First-principles data

VZrCN [#129] by hybrid DFT (HSE06) => calculated band gap 0.00 eV
stannite CuZn2InS4, +0.8% uniaxial strain along [110] by WC => calculated band gap 0.64 eV
Zr8Ni3Ge [P422], on the lattice of Zr8Si3Ge by r2SCAN+rVV10 => calculated band gap 0.00 eV
TiMo2 [#129] by HISS => calculated band gap 0.00 eV